First-principles data

EuZn2PAs in P3m1, (11-20) surface, 6.1 Å film by SevenNet-l3i5 (machine-learned potential) → surface energy per unit area 0.61 J/m²
(110)-oriented NbP surface in I41md, t_film = 8.2 Å by PET-OMat-S (machine-learned potential) → surface energy per unit area 2.14 J/m²
(010)-oriented NbO4Ti surface in Cmmm, t_film = 13.6 Å by DFT (PBE) → surface energy per unit area 0.41 J/m²
(0001)-oriented GaInO3 surface in R-3, t_film = 19.1 Å by PBE+D3(BJ) (remark: doubtful: it includes the strain energy of another functional's geometry) → surface energy per unit area 1.36 J/m²
(10-10)-oriented FeMnTe2 surface in P-3m1, t_film = 10.6 Å by AM05 (remark: doubtful: it includes the strain energy of another functional's geometry) → surface energy per unit area 0.72 J/m²
(100)-oriented In surface in I4/mmm, t_film = 10.1 Å by PET-OMAD-S (machine-learned potential) (remark: doubtful) → surface energy per unit area 0.47 J/m² [experimental value: In (I4/mmm): mean surface energy 0.63 J/m² (generally measured just below melting point)]
W2GeSi3 in Amm2, (010) surface, 6.9 Å film by DFT (PBEsol) → surface energy per unit area 2.35 J/m²
(10-10)-oriented delafossite CuInO2 surface, t_film = 3.8 Å by DFT (PBEsol) → surface energy per unit area 1.19 J/m²
RhCuAl2 in P4/mmm, (110) surface, 8.4 Å film by DFT (LDA) (remark: doubtful: it includes the strain energy of another functional's geometry) → surface energy per unit area 1.72 J/m²
LaIr2Si2 in P4/nmm, (100) surface, 8.4 Å film by PET-OMat-S (machine-learned potential) → surface energy per unit area 1.42 J/m²
TaNbRu2 in P4/mmm, (110) surface, 6.4 Å film by PET-MAD-S 1.6 (machine-learned potential) → surface energy per unit area 2.69 J/m²
(110)-oriented Ir surface, t_film = 4.1 Å by SevenNet-l3i5 (machine-learned potential) → surface energy per unit area 2.74 J/m²
(110)-oriented AlAuLaMg surface in F-43m, t_film = 7.6 Å by PET-OMat-S (machine-learned potential) → surface energy per unit area 0.72 J/m²
(0001)-oriented hexagonal Cl3La surface, t_film = 4.3 Å by DFT (PBE) (remark: doubtful: it includes the strain energy of another functional's geometry) → surface energy per unit area 0.11 J/m²
(001)-oriented anatase HfO2 surface in I41/amd, t_film = 13.1 Å by DFT (PBEsol) → surface energy per unit area 1.36 J/m²
(110)-oriented cubic SZn surface, t_film = 9.5 Å by WC (remark: doubtful: it includes the strain energy of another functional's geometry) → surface energy per unit area 0.52 J/m²
(010)-oriented Ge2Hf surface in Cmcm, t_film = 14.7 Å by DFT (PBE) (remark: doubtful: it includes the strain energy of another functional's geometry) → surface energy per unit area 1.17 J/m²
(11-20)-oriented WC-type MoP surface, t_film = 6.5 Å by PW91 (remark: doubtful: it includes the strain energy of another functional's geometry) → surface energy per unit area 2.29 J/m²
(100)-oriented Co2GeSi surface in P21, t_film = 8.9 Å by DFT (PBEsol) → surface energy per unit area 1.76 J/m²
(11-20)-oriented N2SiZn surface in P3m1, t_film = 4.6 Å by DFT (PBE) → surface energy per unit area 1.23 J/m²
MnZn in Pm-3m, (110) surface, 8.3 Å film by WC (remark: doubtful: it includes the strain energy of another functional's geometry) → surface energy per unit area 1.89 J/m²
(001)-oriented MnP-type NiSi surface in Pnma, t_film = 13.8 Å by DFT (PBEsol) → surface energy per unit area 2.14 J/m²
Cd2HgTe3 in I-4m2, (100) surface, 9.4 Å film by DFT (LDA) (remark: doubtful: it includes the strain energy of another functional's geometry) → surface energy per unit area 0.37 J/m²
(0001)-oriented 1T-Li2MnO2 surface, t_film = 15.7 Å by DFT (PBEsol) → surface energy per unit area 0.47 J/m²
(10-10)-oriented hexagonal NiSe surface in P63/mmc, t_film = 12.5 Å by PW91 → surface energy per unit area 0.66 J/m²
(110)-oriented zinc blende AlP surface, t_film = 13.6 Å by PET-OMAD-S+D3(BJ) (machine-learned potential) → surface energy per unit area 1.31 J/m²
Cd2ZnS3 in C2, (100) surface, 12.0 Å film by PET-OMat-S (machine-learned potential) → surface energy per unit area 0.36 J/m²
(010)-oriented orthorhombic BaF2 surface, t_film = 4.1 Å by DFT (PBEsol) (remark: doubtful: it includes the strain energy of another functional's geometry) → surface energy per unit area 0.43 J/m² [experimental value: BaF2 (phase not stated): surface energy 0.28 J/m² (78 K)]
(001)-oriented C3Ta2Ti surface in Immm, t_film = 14.0 Å by DFT (r2SCAN) → surface energy per unit area 3.82 J/m²
(11-20)-oriented P2SiZn surface in R3m, t_film = 3.8 Å by DFT (PBEsol) → surface energy per unit area 0.58 J/m²
(110)-oriented CoMnSn2 surface in Fm-3m, t_film = 8.9 Å by DFT (PBEsol) (remark: not the ground state) → surface energy per unit area 0.45 J/m²
InBPAs in P3m1, (11-20) surface, 7.4 Å film by vdW-DF-C09 (remark: doubtful: it includes the strain energy of another functional's geometry) → surface energy per unit area 0.45 J/m²